Computed values

crystal, symmetry, system, expt., functional, remark, result
face-centered cubic palladium, -, -1.5% biaxial strain in the (111) plane, unstrained Pd (Fm-3m): resistivity 10.8 μΩ cm (bulk value), DFT-r2SCAN, -, room-temperature resistivity 8.5 uOhm cm
In2Ga2BAs5, I-4m2, -, -, WC, -, average volume per atom 23.2 A^3/atom
Hf5Zr3O4, Cm, -, -, N12, -, enthalpy of formation -1.79 eV/atom
Rb3LuBr6 (rubidium lutetium bromide), R-3, -, -, DFT-HSE06, -, average volume per atom 41.7 A^3/atom
Ni-Au-In compound Ni2AuIn, P4/mmm, -, -, PET-OMat-S (machine-learned potential), -, average volume per atom 14.8 A^3/atom
C15 TaV2, Fd-3m, -1% uniaxial strain along [110], -, DFT-r2SCAN, -, calculated density 10.51 g/cc; mean NN distance 2.641 angstrom; shortest V–neighbor distance in the first coordination shell 2.485 angstrom; first-shell V bond distance (max.) 2.525 angstrom; average transverse strain 0.444 %
Zn4S3Se, P-4m2, -, -, r2SCAN+D3(BJ), without LO-TO splitting, maximum zone-center phonon frequency (no LO-TO splitting) 335 1/cm
TiNH, F-43m, on the lattice of ZrNH, -, GLLB-SC, -, computed min. direct gap 1.496 eV
wurtzite cadmium monosulfide, P63mc, "+2% uniaxial strain along [0001], other dimensions held", unstrained CdS (P63mc): static permittivity 9.5 (298 K), DFT-PBEsol, doubtful, static dielectric constant 9.9
Ga4Te2SeS, R3m, -, -, PET-MAD-S 1.6+D3(BJ) (machine-learned potential), -, enthalpy of formation -0.55 eV/atom
Ca5MgS6, C2/m, -, -, r2SCAN+D3(BJ)-ATM, -, hole effective mass m_h* harmonically averaged over directions 0.524 m_e
wolframite-type indium orthovanadate, P2/c, "+1.5% biaxial strain in the (100) plane, other dimensions held", -, DFT-r2SCAN, -, strain energy per atom 5.903 meV per atom; average of the two in-plane principal stresses (tension taken as positive) 5.553 GPa